scalar-relativistic r²SCAN gives a free pair of neutral hydrogen and manganese atoms (lowest electronic state found, positive when Mn carries the partial positive charge) a dipole moment at a separation of 1.2 Å of 1.24 D and a dipole moment at a separation of 1.3 Å of 1.19 D. ωB97X-D3(BJ) gives gaseous Nb(SiClF2)Cl4 a μ of 1.82 D. rev-vdW-DF2 predicts that gaseous Hf(C13H21)(Me)3 (C13H21 has SMILES CC(C)(C)c1cc[c-](C(C)(C)C)c1) (from the crystal with space group P21/c, 4 formula units per primitive cell) has a μ of 1.89 D and a mean bond length ⟨d(Hf–C)⟩ of 2.405 Å. PBE0-D3(BJ) predicts that gaseous SiF4(SMe2) has a μ of 2.24 D, a highest occupied molecular orbital (HOMO) energy of -6.68 eV, a calculated energy difference between the LUMO and the HOMO of 6.32 eV, an E_ZPE of 234.3 kJ/mol, a standard molar entropy S°_m(298 K) of 445 J/(mol K) and a harmonic frequency of the strongest IR band of 978 cm-1. scalar-relativistic r²SCAN predicts that a free pair of neutral beryllium and rubidium atoms (lowest electronic state found, positive when Rb carries the partial positive charge) has a dipole moment at a separation of 0.1 Å of 0.37 D, a dipole moment at a separation of 0.125 Å of 0.17 D, a dipole moment at a separation of 0.15 Å of 0.04 D, a dipole moment at a separation of 0.2 Å of -0.04 D, a dipole moment at a separation of 0.25 Å of 0.06 D and a dipole moment at a separation of 0.3 Å of -0.04 D. PBE0-D3(BJ) gives gaseous AsH2(vinyl) a μ of 0.78 D, a highest occupied molecular orbital (HOMO) energy of -7.49 eV, a calculated energy difference between the LUMO and the HOMO of 7.13 eV, an E_ZPE of 151.6 kJ/mol, a standard molar entropy S°_m(298 K) of 294 J/(mol K) and a harmonic frequency of the strongest IR band of 2178 cm-1. ωB97M-V without VV10//ωB97X-D3(BJ) predicts that gaseous AlOCl2 (name: dichlorooxoaluminium) has a dipole moment μ of 0.72 D. PBE0-D3(BJ) gives gaseous TeMe(vinyl) a μ of 0.97 D, a highest occupied molecular orbital (HOMO) energy of -5.76 eV, a calculated energy difference between the LUMO and the HOMO of 5.10 eV, an E_ZPE of 206.5 kJ/mol, a standard molar entropy S°_m(298 K) of 332 J/(mol K) and a harmonic frequency of the strongest IR band of 1649 cm-1. ωB97M-V without VV10//ωB97X-D3(BJ) gives gaseous PtMe3 (name: trimethylplatinum) a dipole moment μ of 0.21 D. ωB97M-V without VV10//ωB97X-D3(BJ) gives gaseous SnMe3(iPr) (name: isopropyltrimethyltin) a dipole moment μ of 0.17 D. scalar-relativistic r²SCAN predicts that a free pair of neutral aluminum and hafnium atoms (lowest electronic state found, positive when Hf carries the partial positive charge) has a dipole moment at a separation of 0.6 Å of 3.59 D, a dipole moment at a separation of 0.7 Å of 3.04 D, a dipole moment at a separation of 0.8 Å of 3.10 D, a dipole moment at a separation of 0.9 Å of 3.13 D, a dipole moment at a separation of 1 Å of 1.83 D and a dipole moment at a separation of 1.1 Å of 1.96 D. PBE0-D3(BJ) predicts that gaseous Ag(hfac)(N2) (hfac: hexafluoroacetylacetonato) has a μ of 5.44 D, a highest occupied molecular orbital (HOMO) energy of -7.35 eV, a calculated energy difference between the LUMO and the HOMO of 5.05 eV, an E_ZPE of 193.2 kJ/mol, a standard molar entropy S°_m(298 K) of 555 J/(mol K) and a harmonic frequency of the strongest IR band of 1189 cm-1.